InGa5Sb3Bi3 (Pmm2)
functional: r2SCAN
heat of formation: -0.12 eV per atom

NiCu2Al (I-4m2), (1 0 0) slab, film thickness 3.6 Å
functional: LDA
density of electronic states g(E) within roughly 0.2 eV on either side of the Fermi level: 0.531 states/eV per atom

Na2AcBiSe4 (P2/m), neutral Na-on-Bi antisite, 32-atom cell
functional: r2SCAN
remark: doubtful
net magnetic moment of the simulation cell (spin only): 0.000 μB

Sc3HfSn2C2 (P3m1)
functional: r²SCAN+SOC
density of electronic states g(E) within roughly 0.2 eV on either side of the Fermi level: 0.324 states/eV per atom

RuSn4 (Ccce), (1 1 0) slab, film thickness 5.5 Å
functional: HSE06
remark: doubtful: it includes the strain energy of another functional's geometry
γ_surf: 0.63 J/m2

Hf3Se (Cmcm), (0 1 0) slab, film thickness 10.2 Å
functional: PBEsol
work function φ: 3.97 eV

FeIr4 (C2/m)
functional: HSE06
density of electronic states g(E) within roughly 0.4 eV on either side of the Fermi level: 0.532 states/eV per atom
largest atomic spin magnetic moment: 3.612 μB

ZrSnTe4 (Imma), (1 1 0) slab, film thickness 8.4 Å
functional: r²SCAN+SOC
electron affinity χ: 5.37 eV

GaSF, neutral S vacancy in a sheet, 48-atom cell
functional: HSE06
out-of-plane distance between the outermost atoms: 2.767 Å
average outward breathing displacement of the defect's nearest neighbours: -0.229 Å
largest displacement of a host atom: 0.279 Å

zinc-blende gallium(III) nitride, Ga-site Ag (Ag(Ga)), on 1 of 16 sublattice sites
functional: r²SCAN+D3(BJ)
substitution energy E_sub: 6.09 eV

Hf3VC4 (Pm-3m), Hf-site Y (Y(Hf)), on 1 of 12 sublattice sites
functional: PBEsol
density of electronic states g(E) within roughly 0.4 eV on either side of the Fermi level: 0.334 states/eV per atom

CdHg5SeTe5 (P1), neutral antisite Se on the Hg sublattice (Se(Hg)) (site 4 of 5), 24-atom cell, chemical potentials of the pure elements
functional: PBEsol+D3(BJ)
remark: doubtful: it includes the strain energy of another functional's geometry
energy of formation: 1.50 eV